Simulation summary

1. Fe2PtNi [R-3m], (11-20) surface, 6.5 Å film: MACE-MPA-0 (machine-learned potential) surface energy σ 2.03 J/m^2